Si dangling bond backed by two O and one Si near the SiO2/Si(001) interface (model 2), 0.9 Å into the amorphous SiO2 from interface 1, total charge 0, reaction: Si-H → bare Si + H on a nearby anion; RPBE + transition-state theory with a kT/h prefactor (remark: one path at one site in one model; a route with other bond changes is lower; the same calculation in HSE06 missed its lab check); log10(kf/s⁻¹) with zero-point energy correction at 125 °C: -27.5; log10(kf/s⁻¹) with zero-point energy correction at 400 °C: -10.8; log10 of the ZPE-corrected reverse rate constant in s⁻¹ at 125 °C: 2.8; log10 of the ZPE-corrected reverse rate constant in s⁻¹ at 400 °C: 7.2
a Si dangling bond (backed by three C) near the interface of nitrided SiO2 on the polar faces of 4H-SiC, 0.7 Å into the 4H-SiC from interface 1, the Si face, (0001), of 4H-SiC against nitrided SiO2, total charge 0, reaction: Si-H → bare Si + H in a nearby bond; HSE06 + transition-state theory with a kT/h prefactor (remark: one path at one site in one model; the bonds that change differ from those named; this method missed its lab check); log10(kf/s⁻¹) with zero-point energy correction at 125 °C: -42.5; log10(kf/s⁻¹) with zero-point energy correction at 400 °C: -19.6; log10 of the ZPE-corrected reverse rate constant in s⁻¹ at 125 °C: 8.0; log10 of the ZPE-corrected reverse rate constant in s⁻¹ at 400 °C: 10.3